According to r²SCAN, LiK2AsF6 (Fm-3m) has a minimum Li–F interatomic distance of 2.04 Å, a minimum As–F interatomic distance of 2.05 Å and a minimum K–F interatomic distance of 2.89 Å.
According to r²SCAN, PtNb3N (Cmcm) has a minimum Nb–N interatomic distance of 2.15 Å and a minimum Nb–Pt interatomic distance of 2.74 Å.
At the r²SCAN level, Zr5Sc (Cm) shows a shortest Zr–Zr bond length of 3.15 Å and a minimum Sc–Zr interatomic distance of 3.16 Å.
At the r2SCAN+U level, NpIn2NaBr6 (R3) shows a minimum Np–Br interatomic distance of 2.89 Å, a minimum Na–Br interatomic distance of 2.93 Å and a minimum In–Br interatomic distance of 3.26 Å.